Relaxed structures from a DFT study of a Ga vacancy near the interface of Al2SiO5 on GaN(0001)

They can include metastable forms and reference structures, such as a clean host or a free molecule. Learned potentials proposed many of the starting structures, and made any amorphous part.

A periodic cell (Al60Ga149H8N150O152Si30, charge -3), relaxed in HSE06:
549
Lattice="11.037 11.47 0 -11.92 11.47 0 0.5053 -0.5656 23.5528" pbc="T T T"
N 7.238 8.603 0.037
N -10.486 10.139 0.05
N 0.995 10.136 0.042
N -8.335 12.396 0.03
N 3.146 12.397 0.033
N 0.466 1.665 0.061
N 2.694 3.963 0.081
N -3.406 5.553 0.085
N -1.198 7.847 0.069
N -4.245 8.605 0.056
N -2.097 10.871 0.082
N 9.38 10.874 0.076
N 0.029 13.132 0.065
N 2.254 15.435 0.102
N -3.842 17.021 0.065
N -1.637 19.318 0.067
Ga 3.64 7.535 0.542
Ga -3.46 12.198 0.503
Ga 8.016 12.195 0.504
Ga -6.538 12.968 0.501
Ga 4.943 12.963 0.502
Ga -4.347 15.203 0.543
Ga 1.419 5.298 0.63
Ga -1.605 6.007 0.626
Ga -4.786 6.825 0.638
Ga -5.632 9.835 0.576
Ga 5.848 9.83 0.56
Ga -8.664 10.562 0.61
Ga 2.819 10.556 0.6
Ga 7.131 15.203 0.558
Ga -7.412 15.987 0.581
Ga 4.067 15.986 0.595
Ga 0.977 16.77 0.649
Ga -2.05 17.478 0.624
Ga -5.226 18.291 0.624
Ga 3.192 19.008 0.553
Ga -0.793 3.005 0.656
Ga 0.588 8.331 0.661
Ga -2.543 9.082 0.733
Ga -11.815 11.384 0.728
Ga -0.33 11.378 0.728
Ga -9.677 13.666 0.695
Ga 1.803 13.661 0.704
Ga -1.234 14.471 0.657
Ga 0.141 19.804 0.671
Ga -2.987 20.553 0.726
N -3.88 3.741 2.519
N -7.863 7.564 2.542
N 3.617 7.563 2.513
N -5.632 9.883 2.533
N 5.849 9.887 2.506
N 2.757 10.62 2.548
N -3.448 12.159 2.478
N 8.03 12.161 2.478
N -6.524 12.915 2.469
N 4.956 12.918 2.476
N -4.318 15.207 2.494
N -7.408 15.969 2.531
N -0.789 2.982 2.593
N 1.425 5.297 2.564
N -1.653 6.041 2.574
N -4.757 6.811 2.588
N 0.562 8.336 2.583
N -2.531 9.1 2.643
N -8.722 10.622 2.562
N -11.825 11.382 2.638
N -0.343 11.378 2.639
N -9.628 13.663 2.608
N 1.852 13.663 2.62
N -1.229 14.45 2.594
N 4.07 15.97 2.559
N 0.987 16.768 2.591
N -2.091 17.512 2.566
N -5.196 18.281 2.561
N 0.119 19.806 2.597
N -2.97 20.573 2.631
Ga -2.565 2.467 3.184
Ga 2.754 4.005 3.199
Ga -0.328 4.77 3.225
Ga -3.43 5.527 3.192
Ga -6.534 6.291 3.184
Ga 4.948 6.289 3.187
Ga 1.891 7.061 3.236
Ga -1.196 7.818 3.245
Ga -4.322 8.597 3.216
Ga 7.152 8.593 3.205
Ga -7.4 9.346 3.191
Ga 4.085 9.338 3.18
Ga -10.477 10.12 3.25
Ga -2.127 10.9 3.234
Ga 9.349 10.896 3.237
Ga -5.207 11.665 3.179
Ga 6.274 11.652 3.176
Ga -8.274 12.405 3.211
Ga 3.205 12.389 3.208
Ga -3.013 13.943 3.182
Ga -6.085 14.705 3.165
Ga 5.393 14.697 3.172
Ga 2.309 15.468 3.207
Ga -0.783 16.24 3.228
Ga -3.879 16.995 3.183
Ga 1.44 18.536 3.247
Ga -1.654 19.287 3.247
Ga 0.533 1.706 3.264
Ga 1.011 10.11 3.251
Ga 0.087 13.17 3.261
N -2.553 2.467 5.133
N 2.732 3.995 5.125
N -3.431 5.528 5.143
N -6.532 6.295 5.138
N 4.951 6.293 5.106
N 1.864 7.055 5.15
N 7.157 8.612 5.125
N -7.407 9.356 5.147
N 4.085 9.362 5.111
N -5.198 11.654 5.131
N 6.282 11.66 5.127
N -2.989 13.93 5.128
N -6.072 14.697 5.093
N 5.394 14.704 5.124
N -3.863 16.981 5.107
N 0.541 1.699 5.198
N -0.337 4.761 5.16
N -1.206 7.831 5.181
N -4.322 8.596 5.16
N -10.489 10.124 5.189
N 0.997 10.117 5.187
N -2.11 10.891 5.172
N 9.366 10.893 5.172
N -8.285 12.41 5.159
N 3.193 12.402 5.156
N 0.101 13.165 5.197
N 2.305 15.462 5.158
N -0.773 16.23 5.163
N 1.427 18.537 5.185
N -1.656 19.299 5.182
Ga 0.093 -0.083 5.839
Ga 2.322 2.237 5.833
Ga -0.785 2.982 5.796
Ga -3.877 3.737 5.771
Ga 4.515 4.528 5.817
Ga 1.448 5.28 5.804
Ga -1.653 6.039 5.783
Ga -4.768 6.803 5.774
Ga 6.701 6.8 5.808
Ga -7.837 7.575 5.804
Ga 3.659 7.559 5.842
Ga -2.547 9.099 5.8
Ga 8.903 9.093 5.816
Ga -5.647 9.876 5.797
Ga 5.829 9.855 5.795
Ga -8.723 10.634 5.829
Ga 2.776 10.598 5.84
Ga -0.336 11.374 5.835
Ga -3.437 12.164 5.799
Ga 8.041 12.158 5.8
Ga 4.954 12.921 5.783
Ga -6.523 12.951 5.798
Ga 1.875 13.675 5.816
Ga -1.233 14.448 5.793
Ga -4.329 15.216 5.768
Ga 4.071 15.981 5.777
Ga 0.987 16.743 5.802
Ga -2.125 17.505 5.796
Ga 0.104 19.816 5.837
Ga 0.583 8.327 5.851
N 4.459 4.329 7.647
N 6.908 6.86 7.633
N -0.789 2.984 7.743
N -3.879 3.739 7.721
N 1.427 5.278 7.742
N -1.656 6.036 7.721
N -4.775 6.797 7.722
N -7.833 7.568 7.747
N 3.514 7.703 7.665
N -2.563 9.098 7.747
N -5.652 9.858 7.747
N 5.833 9.883 7.739
N -3.418 12.154 7.745
N 8.052 12.171 7.745
N -6.515 12.897 7.732
N 4.946 12.944 7.727
N -1.215 14.442 7.74
N -4.306 15.196 7.711
N 4.068 15.986 7.728
N 1.01 16.749 7.746
N -2.046 17.493 7.726
N 0.087 -0.088 7.798
N 2.276 2.189 7.787
N 0.531 8.358 7.79
N 8.954 9.131 7.754
N -8.732 10.619 7.788
N 2.75 10.659 7.788
N -0.351 11.377 7.793
N 1.864 13.691 7.779
N 0.128 19.833 7.784
Ga -3.425 5.534 8.309
Ga 7.138 8.541 8.348
Ga -5.2 11.663 8.349
Ga 6.271 11.654 8.345
Ga -6.12 14.765 8.344
Ga -3.901 17.028 8.291
Ga 0.523 1.702 8.393
Ga -2.542 2.478 8.373
Ga 2.8 4.039 8.377
Ga -0.31 4.769 8.357
Ga -6.535 6.286 8.398
Ga 1.959 7.061 8.391
Ga -1.212 7.827 8.357
Ga -4.326 8.581 8.363
Ga -7.412 9.339 8.426
Ga 4.076 9.274 8.422
Ga 1.01 10.125 8.448
Ga -2.124 10.869 8.417
Ga 9.349 10.876 8.423
Ga -8.274 12.419 8.394
Ga 3.201 12.403 8.405
Ga 0.086 13.165 8.389
Ga -2.992 13.955 8.367
Ga 5.385 14.718 8.362
Ga 2.316 15.48 8.389
Ga -0.759 16.229 8.355
Ga 1.442 18.536 8.387
Ga -1.666 19.292 8.351
Ga -10.493 10.146 8.468
N -3.408 5.547 10.237
N -3.845 17.012 10.227
N -2.531 2.497 10.337
N -0.313 4.761 10.315
N 1.882 7.066 10.337
N -1.195 7.815 10.292
N -4.339 8.57 10.306
N 7.149 8.572 10.301
N -5.206 11.689 10.279
N 6.267 11.701 10.274
N -2.97 13.963 10.333
N -6.103 14.724 10.304
N 5.374 14.738 10.312
N -0.746 16.224 10.31
N 1.455 18.53 10.324
N -1.612 19.28 10.296
N 0.497 1.692 10.364
N 2.725 3.997 10.361
N -6.54 6.263 10.358
N -7.411 9.304 10.382
N 4.065 9.314 10.388
N -2.168 10.863 10.399
N 9.308 10.869 10.403
N -8.281 12.388 10.374
N 3.197 12.407 10.375
N 0.065 13.167 10.359
N 2.301 15.48 10.361
N -10.504 10.172 10.49
N 0.978 10.181 10.469
N 4.91 6.268 10.594
Ga -1.645 6.043 10.845
Ga 6.656 6.757 10.84
Ga -4.339 15.277 10.836
Ga -2.107 17.507 10.831
Ga 2.288 2.214 10.874
Ga -3.879 3.793 10.851
Ga 1.45 5.314 10.946
Ga -4.759 6.779 10.883
Ga 0.573 8.329 10.913
Ga -5.636 9.889 10.896
Ga 5.841 9.863 10.888
Ga -3.479 12.194 10.95
Ga 4.96 12.933 10.934
Ga -6.517 12.953 10.922
Ga 1.847 13.678 10.883
Ga 0.989 16.774 10.946
Ga 0.129 19.795 10.938
Ga -0.774 3.012 10.967
Ga 4.5 4.541 10.99
Ga -2.566 9.023 10.996
Ga 8.896 9.013 10.988
Ga -0.427 11.403 11.029
Ga 11.037 11.411 11.039
Ga 7.994 12.185 10.952
Ga -1.224 14.479 10.963
Ga 4.058 15.978 11.032
Ga -7.841 7.529 11.103
Ga 3.651 7.51 11.143
Ga -8.667 10.609 11.101
Ga 2.819 10.595 11.083
H -2.44 8.695 12.493
H -2.821 20.191 12.483
O -5.492 10.299 12.624
O 6.002 10.332 12.611
O 2.228 2.063 12.745
O -3.912 3.832 12.704
O -1.692 5.667 12.699
O -4.634 6.411 12.674
O 0.793 8.234 12.733
O -4.332 15.301 12.696
O -2.094 17.147 12.693
O -4.948 17.936 12.674
O -3.581 12.551 12.83
O 7.898 12.565 12.83
O -6.464 13.286 12.801
O 5.006 13.298 12.804
O 1.794 13.562 12.754
O 0.526 19.657 12.76
O -0.399 0.38 12.905
O -0.375 3.163 12.888
O 4.109 4.124 12.95
O 1.187 5.467 12.874
O -8.196 10.484 12.882
O 3.283 10.582 12.872
O -0.838 11.847 12.896
O -0.805 14.629 12.882
O 3.717 15.643 12.909
O 0.762 16.926 12.857
O 3.13 18.559 12.888
O 3.469 7.251 12.983
Al -4.811 13.743 13.401
Al 6.663 13.735 13.411
Al 0.614 1.779 13.505
Al -0.333 4.84 13.472
Al -3.288 5.429 13.495
Al 0.17 13.244 13.505
Al -0.762 16.304 13.471
Al -3.695 16.906 13.478
Al -8.056 13.74 13.591
Al 3.42 13.712 13.601
Al 2.149 6.631 13.843
Al 1.711 18.142 13.772
Al -2.419 11.655 13.871
Al 9.059 11.668 13.875
O -3.348 10.099 14.019
O 8.149 10.106 14.006
Si -5.031 10.07 14.105
Si 6.464 10.074 14.088
Si 0.522 8.836 14.181
Si 0.119 20.296 14.187
Al -5.115 7.047 14.273
Al 6.401 7.043 14.251
Si -8.612 10.829 14.377
Si 2.862 10.833 14.379
Si 3.838 16.247 14.432
Si 4.282 4.754 14.451
O -10.137 10.208 14.457
O 1.353 10.193 14.454
O -1.411 20.358 14.497
O -3.342 7.046 14.604
O 5.995 8.644 14.641
O -0.99 8.951 14.58
O -5.525 8.643 14.654
O -8.458 12.395 14.666
O 2.994 12.405 14.705
O -3.755 18.507 14.672
O 5.556 5.619 14.799
Al 8.841 8.646 14.846
O 5.118 17.081 14.835
O -2.759 4.498 14.895
Al -2.652 8.646 14.855
O -3.159 15.952 14.867
O 2.953 5.489 15.129
O 1.116 7.537 15.07
O -4.8 13.859 15.083
O 6.664 13.872 15.086
O 3.66 14.737 15.126
O 2.514 16.989 15.093
O 0.725 19.012 15.08
O 0.774 1.711 15.182
O -5.444 11.175 15.174
O 6.044 11.18 15.16
O 0.324 13.174 15.183
O -7.797 14.72 15.169
O -0.304 5.247 15.26
O -0.717 16.718 15.256
O -2.206 12.213 15.458
O 9.265 12.24 15.458
O -7.927 10.297 15.838
O 3.561 10.302 15.834
Si -1.727 4.765 16.024
Si -2.148 16.231 16.01
Al 0.09 6.761 16.433
O -2.905 9.206 16.434
O 8.649 9.279 16.412
Al -0.333 18.226 16.423
Al 1.078 0.843 16.575
Al 5.172 11.091 16.636
Al 0.63 12.287 16.565
Si -5.24 13.9 16.574
Si 6.227 13.906 16.579
Al -6.309 11.085 16.654
Al -8.257 13.845 16.732
Al 3.188 13.849 16.706
O -1.391 3.375 16.85
O 4.866 12.982 16.836
O -1.816 14.832 16.827
O -10.704 10.594 16.891
O 0.777 10.575 16.881
O -6.593 12.969 16.854
O 1.323 14.978 16.927
Al 2.336 16.502 16.943
O 1.742 3.51 16.964
Al 2.765 5.017 16.967
O -1.783 6.115 16.961
Al -2.424 12.849 16.989
Al 9.041 12.835 17.005
O -2.204 17.57 16.96
O -5.342 15.347 17.223
O 6.142 15.351 17.233
O -9.221 12.454 17.31
O 2.244 12.45 17.317
O 1.463 6.181 17.412
O -0.311 8.144 17.431
Al -8.823 10.639 17.384
Al 2.663 10.638 17.383
O 1.03 17.647 17.412
O -0.744 19.619 17.397
O -4.129 13.09 17.534
O 7.33 13.085 17.536
Al 0.212 3.246 17.689
O 3.891 6.591 17.705
Al -0.208 14.707 17.66
O 3.546 15.335 17.738
O 3.453 18.074 17.695
O 3.983 3.853 17.768
O -4.767 6.769 17.762
O 6.716 6.76 17.756
Si -3.341 9.697 17.847
Si 8.156 9.704 17.827
O -4.95 10.136 17.786
O 6.544 10.128 17.769
O -0.177 1.394 17.875
O -0.617 12.857 17.863
Si 0.406 9.423 17.977
Si -0.043 20.896 17.969
Al -3.045 6.737 18.235
O -9.451 9.051 18.187
O 2.037 9.051 18.189
O -7.273 10.791 18.215
O 4.22 10.795 18.204
O -2.553 11.179 18.238
O 8.923 11.197 18.241
Al -3.479 18.193 18.22
Al 2.412 7.313 18.447
Al 1.973 18.786 18.446
Si -6.163 6.886 18.535
Si 5.32 6.879 18.53
Al -6.381 15.531 18.601
Al 5.09 15.536 18.599
O -3.037 8.442 18.836
O 8.458 8.435 18.797
O -0.171 4.101 19.147
O -0.598 15.565 19.113
Al -6.047 10.049 19.224
Al 5.445 10.045 19.207
O -0.218 10.21 19.204
Al -1.167 11.625 19.242
Al 10.311 11.627 19.247
O -0.677 21.669 19.201
O -2.644 5.314 19.279
O -6.515 8.294 19.278
O 4.97 8.292 19.264
O -3.071 16.775 19.269
Al -4.372 13.197 19.395
Al 7.093 13.204 19.397
O -2.744 14.011 19.45
O -2.319 2.547 19.45
O 5.369 5.566 19.553
O -5.718 14.277 19.642
O 5.745 14.284 19.65
Si -2.135 15.553 19.645
O 4.915 17.041 19.557
Si -1.716 4.088 19.661
O -4.83 11.554 19.987
O 6.653 11.557 19.981
O 2.06 6.957 20.052
O 1.633 18.424 20.052
O -0.792 0.906 20.899
O -1.225 12.373 20.894
O -6.132 10.014 21.081
O 5.352 10.011 21.065
O 1.418 2.569 21.313
O -1.35 3.811 21.286
O 2.317 4.729 21.312
O -2.093 7.309 21.315
O 6.355 7.486 21.34
O 8.032 9.838 21.335
O -10.182 11.095 21.31
O 1.302 11.094 21.311
O -4.242 13.46 21.339
O 7.224 13.464 21.345
O 0.982 14.038 21.326
O -1.763 15.281 21.271
O 1.884 16.196 21.327
O -2.52 18.775 21.303
O -5.134 7.489 21.36
O -8.556 9.042 21.374
O 2.922 9.038 21.363
O -3.45 9.842 21.351
O -7.311 14.107 21.405
O 4.165 14.093 21.426
Al -2.042 2.145 21.541
Al -5.824 5.873 21.526
Al 5.665 5.869 21.516
O 0.272 6.024 21.473
Si 2.418 6.357 21.498
O 4.05 6.679 21.492
Al 4.604 8.432 21.538
O 0.231 8.645 21.461
Si -4.729 10.793 21.486
Si 6.752 10.789 21.476
Al -2.471 13.616 21.531
Si -5.675 14.409 21.515
Si 5.797 14.409 21.525
O -5.219 15.95 21.493
O 6.243 15.953 21.507
O -0.137 17.502 21.485
Si 1.963 17.827 21.506
O 3.599 18.15 21.515
O -0.204 20.116 21.461
Al 0.46 4.236 21.593
Al -6.878 8.434 21.553
Al 0.032 15.703 21.612
Al -3.557 8.13 21.714
Al 7.93 8.125 21.702
Al 0.831 0.994 21.764
Al 3.048 3.212 21.797
Si -9.96 9.593 21.833
Si 1.519 9.588 21.826
Al 0.393 12.459 21.766
Al 2.609 14.678 21.814
Si -0.608 7.315 21.87
Si -1.04 18.788 21.872
H -2.94 5.002 22.62
H -1.586 10.225 22.619
H 9.89 10.232 22.613
H -7.883 11.826 22.565
H 3.598 11.836 22.568
H -3.374 16.472 22.6
N 6.736 11.129 23.241
N -4.744 11.128 23.252
N -2.012 1.933 23.432
N 2.313 6.526 23.36
N -2.446 13.401 23.422
N -5.605 14.159 23.404
N 5.873 14.162 23.422
N 1.87 17.996 23.381
N 0.209 4.171 23.519
N -6.009 5.718 23.541
N 5.472 5.716 23.515
N -6.852 8.742 23.507
N 4.629 8.74 23.486
N -0.227 15.642 23.529
